Computed values

At the LC-ωPBE level, KLiBe₂P₂ (C2/m, No. 12) shows a computed energy gap of 6.60 eV.